a free-standing (100) film of 3 cation layers cut from polar orthorhombic (Pca21) ZrO2, polar axis c, bare | r2SCAN+rVV10 (remark: not checked against measurements; it may have no barrier to the lower form; only metastable) | surface energy (mean of both faces) 2.2 J/m² | energy relative to the bulk monoclinic (P21/c) phase 1187.7 meV per cation | energy above the lowest structure found for this film 270 meV per cation | magnitude of the difference between its faces' vacuum levels 0.23 eV
ScAl7N8 (space group Cm), Sc-site Ce, alloy with an ordered atomic arrangement | r2SCAN with HSE06 band edges (remark: less sure for a partly filled d or f shell; a charge may not be stable; the host's gap may be too narrow; not checked against measurements) | transition level above valence band (0/-1) 5.30 eV | transition level below conduction band (0/-1) 0.04 eV
bare Rh(111) surface, ordered monolayer of the phosphonic acid C11H25O3P (R-PO(OH)2 → RPO3H* + ½ H2, R = undecyl) | BEEF-vdW on rev-vdW-DF2 geometries (remark: this kind of calculation missed its lab check) | packing density with the lowest energy per molecule (out of 3.22, 4.02 and 4.6) 3.22 molecules/nm²
BN (space group F-43m), vacancy–Si complex (V(B)–Si(B)), charge 0, spin 1, about Cs symmetry, nucleus: B with 4 N at 1.52 to 1.58 Å, 1.52 Å from the atom with the most spin | HSE06 (remark: in a test radical the isotropic part was over 25% off the all-electron value) | isotropic ¹¹B hyperfine coupling a -10.0 MHz | axial ¹¹B hyperfine coupling b (A∥ = a + 2b) 1.42 MHz
LiF(100), ligand transfer F* + NbCl5 → Cl* + NbFCl4, which hands Cl to a top Li atom (originally bonded to 5 F), 1.18 nm² cell | rev-vdW-DF2//r2SCAN+rVV10 (remark: r2SCAN+rVV10 missed its lab check on barriers; a higher saddle may lie on the way; a lower path may exist) | activation barrier (from the adsorbed state) 0.76 eV | transition-state energy (relative to the separated reactants) -0.21 eV | reverse barrier (from the adsorbed products) 0.39 eV | overall barrier (largest rise from any state to a later one, desorption included) 1.12 eV
short-circuited Pt/o-Hf0.5Zr0.5O2/Pt heterostructure (polar Pca2_1 phase, all layers (111)-oriented), 6 cation planes thick, ordered alloy, fcc Pt strained to fit the film, abrupt single-domain model, polarization counted from cubic fluorite, with 1/2 N added for each outermost cation at its top interface, polarized toward the top interface, at the interface that the polarization points toward | r2SCAN+rVV10 (remark: not checked against measurements; an electrode reconstructed) | distance from the film's outermost cations to the electrode's first plane 3.39 Å | buckling of the electrode's first plane 0.27 Å | Bader charge of the nearer half of the electrode 0.29 e/nm² | mean Bader charge of the film's outermost N -0.39 e | mean Bader charge of the film's outermost O -1.28 e | greatest height of the film's N beyond its outermost cations 1.67 Å
saturated AlN(10-10) with one Al–NH2 bond per topmost Al and one N–H bond per topmost N, band of the antisymmetric N-H stretch of NH2 bonded to Al and Hf (one mode per cell) at the reacting site before the step N-H* + N-Hf(NH2)3* → (N)2Hf(NH2)2* + NH3 (earlier: HfCl4 binds at N-H and loses Cl as HCl, then NH3 replaces the grafted group's Cl with NH2, releasing HCl (three times)), 0.9 nm² per periodic cell | PBEsol (remark: not checked against measurements; another conformer than in r2SCAN+rVV10) | infrared intensity (per cell, field normal to the surface) 0.4 km/mol
oxygen vacancy in amorphous In–Ga–Sn–O (In:Ga:Sn = 4:1:1), average over sites | DD-PBE0 (remark: a learned potential made the glass; not checked against measurements; leaves out sites that trap nothing, so probably too deep for the whole film; some of its traps are shallow in r2SCAN, and may ionise in a larger cell) | transition level below conduction band (+2/0) -0.23 eV | transition level below conduction band (+2/0, after any downhill hop at each charge) -0.48 eV | transition level below conduction band (+2/0, with both charges kept at one site) 0.03 eV
amorphous mixed oxide of indium, gallium and zinc in the atomic proportions 1:4:1, Ga atom (bonded to 4 O; to 5 O without the defect; 2.33 Å from the defect) at interstitial H (charge -1; as a hydroxyl; nearest metals Ga at 2.3 Å, Ga at 2.5 Å, Ga at 2.5 Å, Ga at 2.9 Å and In at 3.3 Å) | r²SCAN (remark: such values missed their lab check; a learned potential made the glass; metals trap two of the electrons, and in HSE06 such forms are almost never as stable as charge +1; includes a lasting rearrangement of the glass) | quadrupole coupling C_Q of ⁷¹Ga -11.2 MHz | field-gradient asymmetry η 0.56
perovskite SrZrO3 with 1 Zn and 2 Ta both substituting for Zr per 8 formula units, minimum-energy configuration among those sampled, fully optimized, P-1 symmetry, a ≤ b ≤ c in pseudocubic notation | LDA (remark: the same calculation in r2SCAN+rVV10 missed its lab check) | soft-mode frequency along a 160 cm-1 | soft-mode frequency along b 103 cm-1 | soft-mode frequency along c 89 cm-1 | soft-mode share of the ionic permittivity along a 0.10 | soft-mode share of the ionic permittivity along b 0.11 | soft-mode share of the ionic permittivity along c 0.09
amorphous oxide of Ga and Zn in the atomic ratio 1:1, O atom (bonded to 1 Ga and 2 Zn; 2.62 Å from the defect) at interstitial H (charge -1; as H on metal; nearest metals Zn at 1.7 Å, Zn at 1.7 Å, Zn at 2.8 Å, Zn at 3.1 Å and Ga at 3.2 Å) | r²SCAN (remark: not checked against measurements; a learned potential made the glass; usually not the lowest form at this charge; without the cell's charged background, about 0.2 eV higher per unit of positive charge; with the core hole its sign may differ) | initial-state O 1s binding-energy shift (relative to its element's mean in the defect-free film) -0.86 eV | initial-state O 1s binding-energy shift (relative to the same atom without the defect) -0.47 eV
TaI5 adsorbed on Al-terminated Al3Ta(110) precovered with 17.2 Al per nm², 1.4 nm² cell | rev-vdW-DF2 (remark: this method missed its lab check on clean surfaces; the surface itself rearranges) | adsorption energy (negative if bound) -2.18 eV